WS2, sheet
functional: HSE
electron affinity: 3.8 eV

molybdenum sulfide MoS₂, nanosheet, both in-plane lattice constants changed by +0.5%
functional: rev-vdW-DF2
electron affinity: 4.3 eV

BiSb₃Se₂Te₄, nanosheet, -0.8% in-plane uniaxial strain perpendicular to the shortest lattice vector
functional: HSE
electron affinity: 4.1 eV

Bi2ScIn3Sb2Te12, sheet, +1.5% biaxial strain in its plane
functional: GGA-PBE
remark: doubtful
electron affinity: 5.1 eV

GeSe, nanosheet
functional: GGA-PBEsol
electron affinity: 3.4 eV

InSbSeTe2, sheet
functional: r²SCAN
remark: doubtful
electron affinity: 4.3 eV

W2Se3S, sheet
functional: HSE
remark: doubtful
electron affinity: 3.5 eV

W2Se3Te, sheet, +1.5% uniaxial strain in its plane, at right angles to a shortest lattice vector
functional: GGA-PBEsol
remark: doubtful
electron affinity: 3.9 eV

ScGe₂SbS₅, nanosheet
functional: GGA-PBEsol
remark: doubtful
electron affinity: 4.5 eV

AgP2BiSe6, sheet
functional: HSE06+D3(BJ)
remark: doubtful
electron affinity: 4.0 eV

Hf₂ZrS₃Se₃, nanosheet, uniaxial Δa/a0 = +1%, with a the shortest lattice vector
functional: HSE06@PBE
electron affinity: 4.7 eV

PbSe, sheet, +2.4% biaxial strain in its plane
functional: GGA-PBE
electron affinity: 3.3 eV

In₄TeSeS₂, nanosheet
functional: HSE06@PBE
remark: doubtful
electron affinity: 4.2 eV

AgBP₂S₆, nanosheet, both in-plane lattice constants changed by +0.75%
functional: PBEsol+D3
remark: doubtful: it relaxed to a cell whose proportions differ from the given one's by over 8%
electron affinity: 4.3 eV

ScSbSTe₂, nanosheet
functional: HSEsol
remark: doubtful
electron affinity: 4.3 eV

ScBiSb2Te6, sheet, +1.5% biaxial strain in its plane
functional: GGA-PBE
remark: doubtful
electron affinity: 4.1 eV

SnSSe, sheet
functional: GGA-PBE
remark: doubtful
electron affinity: 5.8 eV

gallium selenide GaSe, nanosheet
functional: r2SCAN+D3(BJ)
electron affinity: 3.5 eV

Sb4S3Se3, sheet
functional: vdW-DF2
electron affinity: 5.5 eV

As₄Se₃S₃, nanosheet, uniaxial Δa/a0 = +1%, with a the shortest lattice vector
functional: HSE
remark: doubtful
electron affinity: 3.4 eV

ZrSeTe, sheet
functional: GGA-PBEsol
remark: doubtful
electron affinity: 5.2 eV

ZrSSe, nanosheet, both in-plane lattice constants changed by +2%
functional: GGA-PBE
remark: doubtful
electron affinity: 5.1 eV

As2Te3, sheet, +0.8% biaxial strain in its plane
functional: GGA-PBEsol
electron affinity: 4.3 eV

GeC, nanosheet
functional: revPBE+D3(BJ)
electron affinity: 2.6 eV

MoW3S2Se6, sheet, -1% biaxial strain in its plane
functional: PW91
remark: doubtful
electron affinity: 3.9 eV

tin telluride SnTe, nanosheet, -0.75% in-plane uniaxial strain perpendicular to the shortest lattice vector
functional: RPBE
remark: doubtful: the k-points may have missed a band edge, or a crossing of bands
electron affinity: 3.1 eV

ScSbSeTe₂, nanosheet
functional: HSE
remark: doubtful
electron affinity: 4.5 eV

AsSbSeTe₂, nanosheet
functional: GGA-PBE
electron affinity: 4.3 eV

PbSnO2, sheet, -1.5% uniaxial strain along a shortest lattice vector
functional: revPBE
remark: doubtful
electron affinity: 3.0 eV

molybdenum tungsten telluride MoWTe₄, nanosheet
functional: r²SCAN
electron affinity: 3.6 eV

Ga₂SeS, nanosheet
functional: WC
remark: doubtful
electron affinity: 3.9 eV

CdSeMoO₆, nanosheet
functional: rSCAN
electron affinity: 5.2 eV